Computed values

We ran r2SCAN, on the structure from r2SCANh on bismuth indate (BiInO$_3$) (Pna2$_1$) and found that its ε$_∞$ (r2SCAN) is 5.37. We ran r2SCAN, on the structure from r2SCANh on the barium silver tin sulfide BaAg$_2$SnS$_4$ (I222) and found that its ε$_∞$ (r2SCAN) is 5.93. We ran r2SCAN, on the structure from r2SCAN+rVV10 on In$_6$Se$_3$S$_2$ (P2$_1$/m) and found that its ε$_∞$ (r2SCAN) is 10.40. We ran r2SCAN, on the structure from r2SCANh on ZnInAsTe (R3m) and found that its ε$_∞$ (r2SCAN) is 10.27.